compound  symmetry  theory  main EELS peak energy (TDDFT) [eV]
MnIr6Ga5  Immm  time-dependent r2SCAN  25.1
wurtz-stannite Cu₂FeSiS₄  -  time-dependent r2SCAN  20.1
Ag6OsCl12  R-3  time-dependent r2SCAN  22.7
MgIrO4  Cmmm  time-dependent r2SCAN  27.8
Fe6Ge2B  P-62m  time-dependent r2SCAN  22.0
CuBC₄N₄ (copper(I) tetracyanoborate)  P4̄3m  time-dependent r2SCAN  19.9
Zr₂CN  R3̄m  time-dependent r2SCAN  21.7
Ti₅Si₃C  P6₃/mcm  time-dependent r2SCAN  19.5
UNiIr2  P4/mmm  time-dependent r2SCAN  32.8
Bi₆IO₁₂  R3̄  time-dependent r2SCAN  20.1
NaCl-type radium sulfide  -  time-dependent r2SCAN  23.2
Sc₂CoP (scandium cobalt phosphide)  Amm2  time-dependent r2SCAN  17.7
lacunar spinel AlV₄S₈  F4̄3m  time-dependent r2SCAN  22.4
MgV₄S₈ (magnesium vanadium sulfide)  F4̄3m  time-dependent LDA  21.5
MgV₂Mo₂S₈ (magnesium vanadium molybdenum sulfide)  Imm2  time-dependent r2SCAN  22.1
Ca-Ag-Zn compound CaAgZn  C2/m  time-dependent r2SCAN  11.7
Zr-Fe-Al compound ZrFeAl  Amm2  time-dependent r2SCAN  17.8
Li2US3  C2/m  time-dependent r2SCAN  18.1
SrCoRuO₅ (strontium cobalt ruthenium oxide)  P2₁/c  time-dependent r2SCAN  31.9
CaV4S8  F-43m  time-dependent LDA  20.9
MnTaO4  P-1  time-dependent r2SCAN  25.8
V₂P (divanadium phosphide)  Pnma  time-dependent r2SCAN  22.8
GaMo₄S₈ (gallium molybdenum sulfide)  F4̄3m  time-dependent r2SCAN  23.1
rock salt tin telluride  Fm3̄m  time-dependent r2SCAN  14.5
Mo₃Mn₃B₈ (molybdenum manganese boride)  Pmm2  time-dependent r2SCAN  25.7
Sr2FeMoO6  Fm-3m  time-dependent r2SCAN  30.5
EuIr₂Si₂ (europium iridium silicide)  I4/mmm  time-dependent LDA  20.2
Cs₄IrO₄ (cesium iridium oxide)  C2/m  time-dependent r2SCAN  24.8
Fe-Ir compound Fe₅Ir₄  I4/mmm  time-dependent r2SCAN  29.2
Cs₂ReCl₆ (cesium hexachlororhenate)  Fm3̄m  time-dependent r2SCAN  23.4
Li-Ir-Al compound LiIrAl₂  Fm3̄m  time-dependent r2SCAN  19.4
RuO₂ (ruthenium dioxide)  P4₂/mnm  time-dependent r2SCAN  31.4